Simulation summary

formula & space group & theory & refractive index extrapolated to infinite wavelength & high-frequency dielectric constant ε$_∞$ & real refractive index (589 nm) & optical anisotropy Δn in the long-wavelength limit & birefringence at 589 nm & lowest photon energy with direct absorption coefficient α$_{dir}$ ≥ 1 μm⁻¹ [eV] \\
\hline
lanthanum hexaferrite & P6$_3$/mmc, No. 194 & r2SCAN+U shifted to the HSE06 gap & 2.39 & 5.69 & 2.52 & 0.099 & 0.186 & 1.36 \\